At the PBEsol level, Pb substituting for Sc in delafossite ScCuO2 in R-3m (1 in 13) shows a total spin moment per cell of 0.999 Bohr magnetons and a largest single-site spin moment (m<sub>max</sub>) of 0.122 Bohr magnetons.

According to PBEsol, a Ca-on-Na substitution (Ca<sub>Na</sub>) in NaLaOsH<sub>6</sub> in F-43m, no. 216 (on 1 of 8 sublattice sites) (remark: doubtful: the moment doesn't fit the electron count, so bands are partly filled on this k-mesh) has a total spin moment per cell of 0.687 Bohr magnetons and a largest single-site spin moment (m<sub>max</sub>) of 0.024 Bohr magnetons.

At the PBEsol+U level, a Cu-on-Mg substitution (Cu<sub>Mg</sub>) in Mg<sub>2</sub>V<sub>2</sub>O<sub>7</sub> in C2/c, no. 15 (on 1 of 8 sublattice sites) shows a total spin moment per cell of 1 Bohr magnetons and a largest single-site spin moment (m<sub>max</sub>) of 0.703 Bohr magnetons.

According to r²SCAN+D3(BJ), a Hg-on-Ga substitution (Hg<sub>Ga</sub>) (site 1 of 3) in monoclinic GaTe (5.56% Hg doping) (remark: doubtful) has a total spin moment per cell of 0.251 Bohr magnetons and a largest single-site spin moment (m<sub>max</sub>) of 0.031 Bohr magnetons.

At the LDA level, Au substituting for Ge in GeS2 in P42/nmc (1 in 8) (remark: doubtful: it relaxed to a cell whose proportions differ from the given one's by over 8%) shows a total spin moment per cell of 0.010 Bohr magnetons and a largest single-site spin moment (m<sub>max</sub>) of 0.001 Bohr magnetons.

According to r²SCAN+D4, a neutral vacant Tl site (Va<sub>Tl</sub>) in CaTl<sub>2</sub>O<sub>4</sub> in Cmcm, no. 63 (42-atom simulation cell) (remark: doubtful: the moment doesn't fit the electron count, so bands are partly filled on this k-mesh) has a total spin moment per cell of 2.863 Bohr magnetons and a largest single-site spin moment (m<sub>max</sub>) of 0.769 Bohr magnetons.

At the r²SCAN level, a Cd-on-Y substitution (Cd<sub>Y</sub>) in fergusonite YNbO<sub>4</sub> (on 1 of 4 sublattice sites) shows a total spin moment per cell of 0.982 Bohr magnetons and a largest single-site spin moment (m<sub>max</sub>) of 0.083 Bohr magnetons.

At the LDA level, a Sc-on-Sr substitution (Sc<sub>Sr</sub>) in cubic perovskite CsSrF<sub>3</sub> (on 1 of 8 sublattice sites) (remark: doubtful: the moment doesn't fit the electron count, so bands are partly filled on this k-mesh) shows a total spin moment per cell of 0.726 Bohr magnetons and a largest single-site spin moment (m<sub>max</sub>) of 0.502 Bohr magnetons.